Simulation summary

With PBEsol + non-self-consistent spin-orbit coupling on rescaled r2SCAN geometries, we obtain for a suspended 1.07 nm diameter [001]-oriented nanowire of IrSi in Pnma, No. 62 (longitudinal transport at 300 K, one 40-atom Ir20Si20 unit per period) (remark: not checked against measurements) a ballistic conductance of 2.95 G₀, a ballistic conductance per cross-sectional area of 0.255 ×10¹⁵ S/m², a ratio to the bulk's ballistic conductance per area of 0.815 and a ratio to the bulk's conductivity (at the same constant relaxation time) of 0.470.
With PBEsol on rescaled r2SCAN geometries, we obtain for a suspended 0.92 nm diameter [10-10]-oriented nanowire of IrAl3 in P63/mmc, No. 194 (longitudinal transport at 300 K, one 32-atom Al24Ir8 unit per period) (remark: not checked against measurements; partly reconstructed from the ideal cut) a ballistic conductance (Fermi level shifted by -0.2 eV) of 2.01 G₀, a ballistic conductance (Fermi level shifted by -0.1 eV) of 2.51 G₀, a ballistic conductance (Fermi level shifted by +0.1 eV) of 2.71 G₀ and a ballistic conductance (Fermi level shifted by +0.2 eV) of 3.83 G₀.
Calculations on a suspended 0.42 nm diameter [110]-oriented nanowire of Mo in Im-3m, No. 229 (temperature 300 K, axial current flow, 4 atoms in the 1D unit cell) with PBEsol on rescaled r2SCAN geometries (remark: not checked against measurements) yield a ballistic conductance (Fermi level shifted by -0.2 eV) of 4.00 G₀, a ballistic conductance (Fermi level shifted by -0.1 eV) of 4.00 G₀, a ballistic conductance (Fermi level shifted by +0.1 eV) of 4.47 G₀ and a ballistic conductance (Fermi level shifted by +0.2 eV) of 4.40 G₀.
Calculations on a free-standing 0.59 nm diameter [111] nanowire of Mo3Si in Pm-3n (16 atoms per repeat, as Mo12Si4, 300 K, current along the wire) with PBEsol + non-self-consistent spin-orbit coupling on rescaled r2SCAN geometries (remark: not checked against measurements; functionals differ widely on its moments) yield a ballistic conductance (Fermi level shifted by -0.2 eV) of 0.759 G₀, a ballistic conductance (Fermi level shifted by -0.1 eV) of 0.407 G₀, a ballistic conductance (Fermi level shifted by +0.1 eV) of 0.578 G₀ and a ballistic conductance (Fermi level shifted by +0.2 eV) of 0.458 G₀.
With RPBE on rescaled r2SCAN geometries, we obtain for a free-standing 0.76 nm diameter [100] nanowire of TaC in Fm-3m (18 atoms per repeat, as Ta9C9, 300 K, current along the wire) (remark: not checked against measurements) a ballistic conductance of 5.03 G₀, a ballistic conductance per cross-sectional area of 0.857 ×10¹⁵ S/m², a ratio to the bulk's ballistic conductance per area of 0.922 and a ratio to the bulk's conductivity (at the same constant relaxation time) of 0.754.
With RPBE on rescaled r2SCAN geometries, we obtain for a suspended 0.96 nm diameter [110]-oriented nanowire of ZrAl3 in I4/mmm, No. 139 (D023, Al18Zr6 per 24-atom repeat, 300 K, conduction along the wire) (remark: not checked against measurements; functionals differ widely on its moments; very sensitive to the Fermi level) a ballistic conductance of 3.29 G₀, a ballistic conductance per cross-sectional area of 0.341 ×10¹⁵ S/m², a ratio to the bulk's ballistic conductance per area of 0.807 and a ratio to the bulk's conductivity (at the same constant relaxation time) of 0.232.
With RPBE on rescaled r2SCAN geometries, we obtain for a free-standing 0.8 nm diameter [100] nanowire of W2N in I41/amd (18 atoms per repeat, as W12N6, 300 K, current along the wire) (remark: not checked against measurements; partly reconstructed from the ideal cut) a ballistic conductance of 5.25 G₀, a ballistic conductance per cross-sectional area of 0.789 ×10¹⁵ S/m², a ratio to the bulk's ballistic conductance per area of 0.894 and a ratio to the bulk's conductivity (at the same constant relaxation time) of 0.571.
Calculations on a free-standing 0.65 nm diameter [10-10] nanowire of Pt2Al3 in P-3m1 (15 atoms per repeat, as Al9Pt6, 300 K, current along the wire) with PBEsol + non-self-consistent spin-orbit coupling on rescaled r2SCAN geometries (remark: not checked against measurements; partly reconstructed from the ideal cut) yield a ballistic conductance (Fermi level shifted by -0.2 eV) of 2.66 G₀, a ballistic conductance (Fermi level shifted by -0.1 eV) of 2.84 G₀, a ballistic conductance (Fermi level shifted by +0.1 eV) of 1.20 G₀ and a ballistic conductance (Fermi level shifted by +0.2 eV) of 1.04 G₀.